Calculated properties

Crystal; Space group; System; Functional; Remark; Result
AlInTe₂; I4/mcm; conduction-band electrons; r²SCAN + SOC; The undoped crystal's own electrons and holes change the coefficient by 10 μV/K or more up to 10¹⁹ per cm³ at 300 K, up to 10¹⁹ at 600 K and up to 10²⁰ at 900 K, and the second set's often at heavier doping and lower temperature too. Those values, of which some even have their sign reversed, hang on the gap, and on giving electrons and holes the same relaxation time. r2SCAN usually makes a gap too narrow. HSE06 gives these bands a gap of 0.18 eV; "S at carrier concentration 1e+18 cm⁻³ and T = 900 K 11 μV K⁻¹; S at carrier concentration 1e+19 cm⁻³ and T = 900 K -14 μV K⁻¹; S at carrier concentration 1e+20 cm⁻³ and T = 900 K -136 μV K⁻¹"
Ca4Bi2O; I4/mmm; electrons; HSE06 + SOC; -; "S at carrier concentration 1e+18 cm⁻³ and T = 900 K -489 μV K⁻¹; S at carrier concentration 1e+19 cm⁻³ and T = 900 K -316 μV K⁻¹; S at carrier concentration 1e+20 cm⁻³ and T = 900 K -161 μV K⁻¹"
bismuth diselenide; C2/m; holes in the valence band; HSE06 + SOC; -; "S at carrier concentration 1e+18 cm⁻³ and T = 900 K -25 μV K⁻¹; S at carrier concentration 1e+19 cm⁻³ and T = 900 K 311 μV K⁻¹; S at carrier concentration 1e+20 cm⁻³ and T = 900 K 301 μV K⁻¹; S at carrier concentration 1e+21 cm⁻³ and T = 900 K 128 μV K⁻¹"
AlZnON; Pmc2₁; holes in the valence band; HSE06 + SOC; -; "S at carrier concentration 1e+18 cm⁻³ and T = 900 K 759 μV K⁻¹; S at carrier concentration 1e+19 cm⁻³ and T = 900 K 560 μV K⁻¹; S at carrier concentration 1e+20 cm⁻³ and T = 900 K 363 μV K⁻¹; S at carrier concentration 1e+21 cm⁻³ and T = 900 K 176 μV K⁻¹"
Al₃InN₄; Cm; conduction-band electrons; r²SCAN + SOC; -; "S at carrier concentration 1e+18 cm⁻³ and T = 900 K -465 μV K⁻¹; S at carrier concentration 1e+19 cm⁻³ and T = 900 K -271 μV K⁻¹; S at carrier concentration 1e+20 cm⁻³ and T = 900 K -107 μV K⁻¹"
Sb₂SeS₂; Pnma; conduction-band electrons; HSE06 + SOC; -; "S at carrier concentration 1e+18 cm⁻³ and T = 900 K -325 μV K⁻¹; S at carrier concentration 1e+19 cm⁻³ and T = 900 K -480 μV K⁻¹; S at carrier concentration 1e+20 cm⁻³ and T = 900 K -294 μV K⁻¹; S at carrier concentration 1e+21 cm⁻³ and T = 900 K -100 μV K⁻¹"
C₁₄H₂₆CdN₂O₁₂; P-1; conduction-band electrons; r²SCAN + SOC; The electrons are so heavy that they may hop rather than move in bands, which the calculation assumes; "S at carrier concentration 1e+18 cm⁻³ and T = 900 K -727 μV K⁻¹; S at carrier concentration 1e+19 cm⁻³ and T = 900 K -529 μV K⁻¹; S at carrier concentration 1e+20 cm⁻³ and T = 900 K -329 μV K⁻¹; S at carrier concentration 1e+21 cm⁻³ and T = 900 K -112 μV K⁻¹"
Pt₃Sr₂O₈; C2/m; holes in the valence band; HSE06 + SOC; -; "S at carrier concentration 1e+18 cm⁻³ and T = 900 K 777 μV K⁻¹; S at carrier concentration 1e+19 cm⁻³ and T = 900 K 578 μV K⁻¹; S at carrier concentration 1e+20 cm⁻³ and T = 900 K 380 μV K⁻¹; S at carrier concentration 1e+21 cm⁻³ and T = 900 K 182 μV K⁻¹"
orthorhombic palladium diselenide; -; holes in the valence band; r²SCAN + SOC; The undoped crystal's own electrons and holes change the coefficient by 10 μV/K or more up to 10²⁰ per cm³ at 300 K, up to 10²⁰ at 600 K and up to 10²⁰ at 900 K, and the second set's often at heavier doping and lower temperature too. Those values, of which some even have their sign reversed, hang on the overlap, and on giving electrons and holes the same relaxation time. r2SCAN can close a real gap. HSE06 gives these bands a gap of 0.57 eV; "S at carrier concentration 1e+18 cm⁻³ and T = 900 K -25 μV K⁻¹; S at carrier concentration 1e+19 cm⁻³ and T = 900 K -20 μV K⁻¹; S at carrier concentration 1e+20 cm⁻³ and T = 900 K 28 μV K⁻¹; S at carrier concentration 1e+21 cm⁻³ and T = 900 K 67 μV K⁻¹"
K₃CO₃F; R-3c; conduction-band electrons; r²SCAN + SOC; -; "S at carrier concentration 1e+18 cm⁻³ and T = 900 K -567 μV K⁻¹; S at carrier concentration 1e+19 cm⁻³ and T = 900 K -370 μV K⁻¹; S at carrier concentration 1e+20 cm⁻³ and T = 900 K -183 μV K⁻¹"
BeGeAsP; Cc; conduction-band electrons; r²SCAN + SOC; The undoped crystal's own electrons and holes change the coefficient by 10 μV/K or more up to 10¹⁸ per cm³ at 900 K, and the second set's often at heavier doping and lower temperature too. Those values hang on the gap, and on giving electrons and holes the same relaxation time. r2SCAN usually makes a gap too narrow. HSE06 gives these bands a gap of 1.33 eV; "S at carrier concentration 1e+18 cm⁻³ and T = 900 K -542 μV K⁻¹; S at carrier concentration 1e+19 cm⁻³ and T = 900 K -406 μV K⁻¹; S at carrier concentration 1e+20 cm⁻³ and T = 900 K -224 μV K⁻¹; S at carrier concentration 1e+21 cm⁻³ and T = 900 K -109 μV K⁻¹"
MgAg₆F₈; R-3; holes in the valence band; r²SCAN + SOC; "The undoped crystal's own electrons and holes change the coefficient by 10 μV/K or more up to 10¹⁸ per cm³ at 600 K and up to 10²⁰ at 900 K, and the second set's often at heavier doping and lower temperature too. Those values, of which some even have their sign reversed, hang on the gap, and on giving electrons and holes the same relaxation time. r2SCAN usually makes a gap too narrow. HSE06 gives these bands a gap of 2.28 eV; The holes are so heavy that they may hop rather than move in bands, which the calculation assumes"; "S at carrier concentration 1e+18 cm⁻³ and T = 900 K -529 μV K⁻¹; S at carrier concentration 1e+19 cm⁻³ and T = 900 K -328 μV K⁻¹; S at carrier concentration 1e+20 cm⁻³ and T = 900 K 485 μV K⁻¹; S at carrier concentration 1e+21 cm⁻³ and T = 900 K 329 μV K⁻¹"